Simulation summary

the NiAl(110)-supported Ni_2 cluster (bare support) (lowest flat-lying form) was studied in r²SCAN+rVV10, where its closest Ni···Ni contact within the cluster equals 2.34 Å, its d_min(Al_surf) equals 2.27 Å, its cluster net charge from Bader analysis equals -1.22 e, its μ_spin(cluster), Hirshfeld equals 1.4 μ_B and its cluster/support interaction energy with the isolated cluster kept at its adsorbed geometry (positive for attraction) equals 5.61 eV.
Within PBE0-D3(BJ)//ωB97X-D3(BJ), the gas-phase ion-pair formation e⁻ + Mo(CO)2(PH3) → Mo(CO)(PH3)⁻ (rearranged) + CO⁺ + e⁻ (remark: not checked against measurements) is found to have a 0 K thermochemical limit for the reaction of 14.51 eV.
The band of the bend of OH bonded to two Al and Hf (the lower in wavenumber of 2 such; one mode per cell) at the reacting site after the step O-H* + HfI4 → O-HfI3* + HI on hydroxyl-covered (0001) face of alpha-Al2O3 with 15.3 bridged OH groups/nm² (1.4 nm² cell) was studied in PBEsol (remark: not checked against measurements; the product may have lower forms; rough, from few k-points), where its absolute IR intensity A per cell (E ∥ surface, both directions summed) equals 65 km/mol.
a single gas-phase pair of neutral Tc atoms (lowest electronic state found, classical scattering by the repulsive part of the potential, by centre-of-mass energy) was studied in scalar-relativistic r²SCAN (remark: not checked against measurements), where its transport cross-section σ_tr at E = 100 eV equals 4.35 Å², its transport cross-section σ_tr at E = 300 eV equals 2.96 Å², its transport cross-section σ_tr at E = 1000 eV equals 1.76 Å² and its transport cross-section σ_tr at E = 3000 eV equals 0.942 Å².
the gas-phase dissociation WOCl4(SMe2) → WCl4(SMe2) + O was studied in B2GP-PLYP-D3(BJ)//ωB97X-D3(BJ) (remark: not checked against measurements), where its ΔE_diss(0 K) equals 6.02 eV.
Within rev-vdW-DF2, the band of the Si-O stretch of OH bonded to Si (mixed with the motion of the slab's own bonds; 4 modes per cell) at the reacting site before the step O-H* + Hf(NEtMe)4 → O-Hf(NEtMe)3* + HNEtMe on amorphous SiO2 with 4.1 OH per nm² (1.5 nm² cell) (remark: not checked against measurements; one small patch, and a learned potential made the glass) is found to have an out-of-plane IR intensity per cell of 250 km/mol.
Within r2SCAN, amorphous In_4Sn_1Zn_1O_x (remark: a learned potential made the glass; not checked against measurements) is found to have a 4-fold coordinated Sn fraction of 3 %, a 5-fold coordinated Sn fraction of 13 % and a 6-fold coordinated Sn fraction of 83 %.
Within r²SCAN+rVV10 on rescaled rev-vdW-DF2 geometries, Ti in place of one Si atom 3.8 Å below the Co/Si-terminated CoSi2(110) surface (remark: the same calculation in rev-vdW-DF2 missed its lab check on pure metals) is found to have a Ti_Si defect formation energy with chemical potentials from solid Ti and solid Si of -0.16 eV.
the reaction AlH3(N(CH3)3)* → AlH2(N(CH3)3)* + H* on Ir(111) precovered with 11.6 Al per nm² (1.03 nm² cell) was studied in harmonic transition-state theory on r²SCAN+rVV10//rev-vdW-DF2 (remark: the same calculation in rev-vdW-DF2 missed its lab check on clean surfaces' barriers; the surface itself rearranges; the search may have missed a lower arrangement of the layer; no saddle, as the path falls straight to the products; may be too fast, as any rise to the separated fragments isn't counted), where its log10 of the reaction probability per gas-surface collision at 300 °C equals 0.0.
Within transition-state theory on rev-vdW-DF2//r²SCAN+rVV10, the reaction [C4H9O3P]H* + HfCl4 → [C4H9O3P]HfCl3* + HCl at a full inhibitor layer of butylphosphonic acid (bound by BuPO3H2 + OH* → PC4H10O3* + H2O; 3.3 per nm²), less one molecule per cell, on amorphous HfO2 with 6.7×10¹⁴ OH/cm² (1.19 nm² cell, gas at 10 Pa) (remark: not checked against measurements; one patch of a glass that a learned potential made; the reference layer relaxed to a lower form; with estimated vibrations) is found to have a log₁₀ of the net reaction rate per surface site (s⁻¹) at 150 °C, side reactions ignored of 2.6, a log₁₀ of the net reaction rate per surface site (s⁻¹) at 250 °C, side reactions ignored of 3.9 and a log₁₀ of the net reaction rate per surface site (s⁻¹) at 350 °C, side reactions ignored of 3.7.
Within DLPNO-CCSD(T)/CBS//B3LYP-D4 plus ωB97M-V/SMD solvation, the aqueous cleavage of the Si-Si bond of SiH2(OH)-SiH2BH3⁻ (a cluster model of boron-doped silicon) by F⁻ (3 further explicit waters, etchant at 1 mol/L, associative path) (remark: this method missed its lab check; continuum solvation is poor at so high a charge) is found to have an activation free energy at 25 °C (largest rise from the reactants or any earlier minimum) of 130.6 kJ mol⁻¹ and a log10 of the Eyring rate constant per bond (s⁻¹) at 25 °C and 1 M etchant of -10.1.
Within harmonic transition-state theory on optB88-vdW//rev-vdW-DF2, CH3CNCH3* → CH3CNCH2* + H* on Ni/Si-terminated NiSi(111) (remark: the same calculation in rev-vdW-DF2 missed its lab check on barriers; the surface itself rearranges) is found to have a 200 °C forward rate constant, log10(k/s⁻¹) of -1.5, a 300 °C forward rate constant, log10(k/s⁻¹) of 0.8, a 400 °C forward rate constant, log10(k/s⁻¹) of 2.5 and a log10 of the reverse reaction rate per site in s⁻¹ at unit coverages and 300 °C of 2.1.
Te on Si's site next to interstitial F in diamond cubic Si [Fd-3m] (in its lowest form at each charge) was studied in HSE06, where its variation in defect formation energy with Fermi level at the top of the valence band, charge state +1, isotropic volume change of -1.5% equals 200 meV, its variation in defect formation energy with Fermi level at the top of the valence band, charge state +1, isotropic volume change of +1.5% equals -195 meV, its ΔE_f at -2% biaxial strain in the (001) plane, lowest-energy defect orientation, q = +1, E_F = E_VBM equals 430 meV, its ΔE_f at +2% biaxial strain in the (001) plane, lowest-energy defect orientation, q = +1, E_F = E_VBM equals -161 meV, its change in defect formation energy at -1% strain under uniaxial stress along [110] for charge state +1, most favorable orientation, Fermi level at the VBM equals 147 meV and its change in defect formation energy at +1% strain under uniaxial stress along [110] for charge state +1, most favorable orientation, Fermi level at the VBM equals -43 meV.
Within HSE06 on r²SCAN geometries, a Ga atom (neighbours O at 1.85, 1.86 and 1.87 Å; nearest metal Zn at 2.87 Å; 3.91 Å from the defect) with the most spin in its sphere at an O vacancy (charge +1; the missing O was bonded to 2 Ga and 1 Zn; nearest metals Ga at 2.3 Å, Zn at 2.7 Å, Ga at 3.2 Å, Ga at 3.3 Å and Zn at 3.5 Å) in non-crystalline InGaZnO4 (remark: not checked against measurements; a learned potential made the glass; this method's Ga and In couplings were 30 to 70% too small in two measured radicals; the isotropic part lacks core polarization; this form is never the stable one in HSE06) is found to have an isotropic hyperfine coupling a_iso of gallium-69 of 1369 MHz, a smallest-magnitude principal value of the ⁶⁹Ga hyperfine tensor of 1302 MHz, a ⁶⁹Ga hyperfine principal value (intermediate in magnitude) of 1303 MHz and a ⁶⁹Ga hyperfine principal value (largest in magnitude) of 1503 MHz.
hexagonal AlN [P6_3mc] (wurtzite structure, in tension along [2-1-13], other stresses relaxed) was studied in r2SCAN, where its energy relative to the unstrained structure at 26.2% tensile strain equals 489.5 meV per atom.
a shorted capacitor of wurtzite AlN (0001) between SrO-ended SrNbO3(001) electrodes (8 cation planes thick, cubic perovskite SrNbO3 strained to fit the film, abrupt single-domain model) was studied in PBEsol with a finer k-mesh on r²SCAN+rVV10 geometries (remark: the same calculation in HSE06 missed its lab check; the electrode is strained by up to 5.7%; an electrode reconstructed; sensitive to spin), where its E_C − E_F at the interface that the polarisation points away from equals 3.39 eV, its n-type Schottky barrier with polarisation pointing towards the interface equals 0.46 eV, its p-type Schottky barrier with polarisation pointing away from the interface equals 0.73 eV and its φ_Bp at the interface where P points from the film into the electrode equals 3.65 eV.
Al at the Σ13 (31-40)[0001] symmetric tilt grain boundary in hcp Ru (one solute atom per 0.83 nm²) was studied in PBEsol (remark: only its sign in r2SCAN was checked against measurements), where its solute-induced change in the work of separation per solute atom in the Rice-Wang model, solute staying where cleavage leaves it (negative = embrittling) equals -0.47 eV.
interstitial hydrogen close to the interface between pseudomorphic Al0.25Ga0.75N and GaN(0001) (5.0 Å into the Al0.25Ga0.75N from interface 1, the Ga face, (0001), of GaN against Al0.25Ga0.75N, bonded to 1 Ga + 1 N at charge +1, bonded to 1 Al + 2 Ga at charge -1) was studied in HSE06 (remark: one site in one model), where its total spin magnetic moment (q = +1) equals 0.00 μ_B, its length of the shortest bond formed by the H atom, with N, charge state +1 equals 1.005 Å and its IAO atomic charge of H for the defect in charge state +1 equals 0.24 e.
Within CCSD(T)//ωB97X-D3(BJ), the dissociative attachment process e + HfOI2 → I + HfOI⁻ in the gas phase (remark: not checked against measurements) is found to have a 0 K thermochemical limit for the reaction of 1.37 eV.
the gas-phase dissociative ionization e⁻ + GaMe2(GeH3) → GaMe(GeH3) + CH3⁺ + 2 e⁻ was studied in CCSD(T)//ωB97X-D3(BJ) (remark: not checked against measurements), where its 0 K thermochemical limit for the reaction equals 12.98 eV.
Within HSE06 on r²SCAN geometries, an O atom (neighbours In at 2.08 Å (which has 5 O), In at 2.17 Å (5 O), In at 2.31 Å (6 O), In at 2.42 Å (6 O); 2.47 Å from the defect) at an O vacancy (charge +2; the missing O was bonded to 4 In; nearest metals In at 2.3 Å, In at 2.4 Å, In at 2.4 Å, In at 2.8 Å and In at 3.4 Å) in amorphous In-Ga-Zn oxide (In:Ga:Zn = 10:1:1) (remark: such values missed their lab check; a learned potential made the glass) is found to have a ¹⁷O quadrupolar coupling constant C_Q of 2.59 MHz and an asymmetry parameter of the nuclear quadrupole interaction of 0.36.
A Zn atom (bonded to 3 O at 1.87 to 2.00 Å) in amorphous InGaZnO_x (In/Ga/Zn molar ratio 1/1/4) (defect-free, quenched sample 1) was studied in r2SCAN (remark: such values missed their lab check; a learned potential made the glass), where its electric quadrupole interaction constant C_Q(⁶⁷Zn) equals 46.8 MHz and its asymmetry parameter of the nuclear quadrupole interaction equals 0.74.
A C atom (in C4H9S; bonded to 2 H, C and S) of reacted BuSH (split into C4H9S (on Mo) and H (on Mo)) on Mo(110)-(2×1) with 0.5 ML of O in threefold hollow sites (coverage 0.89 per nm²) was studied in RPBE ΔSCF on r²SCAN+rVV10 geometries (remark: not checked against measurements; other products may be lower), where its core-level C 1s binding-energy shift (relative to C bonded to 2 H, C and S in gaseous BuSH, after adding the adsorbate-free surface's work function) equals -1.68 eV.
Within transition-state theory on HSE06-D3(BJ)//r²SCAN+rVV10, the ligand transfer F* + Si(CH3)4 → CH3* + SiF(CH3)3, which hands CH3 to a top Zr atom (originally bonded to 5 F and 3 O) on m-ZrO2(-111) fluorinated to 18.0 F per nm² (1.33 nm² cell) (remark: r2SCAN+rVV10 missed its lab check on barriers; a higher saddle may lie on the way; a lower path may exist; other bonds change too; the products lie above the transition state; the starting site has a lower form; the surface is metastable, as it has a lower form) is found to have a log10(rate/s⁻¹) per free site, from the gas at 1 Torr and 150 °C of -13.2, a log10(rate/s⁻¹) per free site, from the gas at 1 Torr and 250 °C of -10.6, a log10(rate/s⁻¹) per free site, from the gas at 1 Torr and 350 °C of -8.8, a log10 of the first-order rate constant in s⁻¹ for reaction of the adsorbed reactant at 150 °C of -8.0, a log10 of the first-order rate constant in s⁻¹ for reaction of the adsorbed reactant at 250 °C of -4.5 and a log10 of the first-order rate constant in s⁻¹ for reaction of the adsorbed reactant at 350 °C of -2.0.
the isolated neutral F–Hg diatomic system (lowest electronic state found, relative to the separate atoms) was studied in scalar-relativistic Hartree-Fock (remark: not checked against measurements), where its interaction energy at a separation of 1.2 Å equals 32.13 eV, its interaction energy at a separation of 1.3 Å equals 19.15 eV, its interaction energy at a separation of 1.4 Å equals 11.01 eV, its interaction energy at a separation of 1.5 Å equals 5.985 eV, its interaction energy at a separation of 1.6 Å equals 2.961 eV and its interaction energy at a separation of 1.8 Å equals 0.243 eV.
the gas-phase dissociative ionization e⁻ + Ta(NtBu)Br → TaBr + NtBu⁺ (rearranged) + 2 e⁻ was studied in B2GP-PLYP-D3(BJ)//ωB97X-D3(BJ) (remark: not checked against measurements; includes a large, rough spin-orbit shift; a ground state's spin is unsure; spin-contaminated), where its 0 K thermochemical limit for the reaction equals 12.37 eV.
Within ωB97X-D3(BJ), gaseous SiBr2I (name: dibromoiodosilyl radical) is found to have a distance from the silicon centre to a ligand bromine atom of 2.205 Å, a Si–I distance of 2.410 Å, a Br–Si–Br interatomic angle of 109 ° and a Br-Si-I bond angle of 110 °.
Within HSE06 on r²SCAN geometries, silicon (space group Fd-3m) substitutionally doped with tin to 9.2×10²⁰ atoms/cm³ (1.85 atomic percent) (periodic array of neutral dopants, at the undoped r2SCAN lattice, no spin-orbit coupling) (remark: not checked against measurements) is found to have a ratio of free-carrier concentration in the host bands to dopant concentration of 0.00, a computed E_g (undoped host) of 1.149 eV and a computed E_LUMO − E_HOMO of the doped cell over the sampled k-points of 1.085 eV.
the reaction CH2C* → CH2* + C* on Sc/Si-terminated ScSi(010) (axes c < a < b) was studied in r²SCAN+rVV10//rev-vdW-DF2 (remark: the same calculation in rev-vdW-DF2 missed its lab check; the program warned about an electronic state), where its forward activation barrier from the adsorbed reactant equals 1.86 eV.
Within HSE06, W substituting for Zr in orthorhombic ordered Hf0.5Zr0.5O2 [Cmmm] is found to have a ZPL (h⁺ capture at q = +1) of 3.02 eV, a relaxation energy E_rel (hole capture, initial charge +1) of 1.11 eV, an avg. phonon energy (h⁺ capture at q = +1) of 80 meV, a lower-bound Huang-Rhys factor for capture of a hole by the defect with charge +1 of 14.0, a classical hole capture barrier (q = +1) of 0.81 eV and an E_em (radiative h⁺ capture, initial charge +1) of 1.90 eV.
Within LAK on r²SCAN geometries, an O vacancy (charge +1; the missing O was bonded to 1 In, 2 Ga and 1 Zn; nearest metals Ga at 1.7 Å, Zn at 1.9 Å, In at 2.5 Å, Ga at 2.7 Å and Ga at 3.0 Å) in amorphous InGaZnO_x (In/Ga/Zn molar ratio 1/3/6) (remark: not checked against measurements; a learned potential made the glass; it may ionize in a larger cell; this form is never the stable one in HSE06) is found to have a standard deviation of the full EPR spectrum due to In, Ga and H hyperfine splittings of 43.2 mT, a standard deviation of the full EPR spectrum due to In, Ga and H hyperfine splittings excluding the largest-contributing nucleus of 21.5 mT and a spin PR (fraction of the ~150-atom supercell) of 0.120.
Within ωB97M-V/SMD//B3LYP-D4, the OH⁻-induced splitting of the Si–Si linkage in Si(SiH3)F2-SiH3 (a molecular model of silicon) in water with N(CH3)4⁺ present (3 further explicit waters, etchant at 1 mol/L, its parts already together, associative path) (remark: this method missed its lab check) is found to have an electronic energy of the entrance-channel complex relative to the separated-reactant asymptote of -34.7 kJ mol⁻¹, a TS1 electronic energy relative to infinitely separated reactants (Si-O bond forming, 2 H transfers) of -30.9 kJ mol⁻¹, an electronic energy of the adduct intermediate relative to the separated reactants of -134.9 kJ mol⁻¹, an electronic energy of the second transition state relative to the separated reactants (Si-Si breaks and H transfer) of -80.9 kJ/mol and a ΔE_elec of the product complex vs. separated reactants of -246.5 kJ mol⁻¹.